Calculated properties

With G0W0 from r2SCAN, we obtain for K4 O4 Si1 [C2/c] (start: r²SCAN) a least direct gap by G0W0 from r2SCAN of 5.90 eV and an excess of the least direct gap over the band gap by G0W0 from r2SCAN of 0.04 eV. Calculations on Ga5 Ni1 Sc1 [P4/mmm] with DFT-r2SCAN yield a net magnetic moment of 0.00 μB/atom. Calculations on Ge5 O14 Pb3 Zn1 [C2] with DFT-PBEsol yield a net magnetic moment of 0.00 μB/atom. With VASP (PBE, half hole), we obtain for the Cl–Si–Si–H surface dimer under −1% strain a Si 2p shift of the left atom of 0.87 eV and a Si 2p shift of the right atom of 0.24 eV.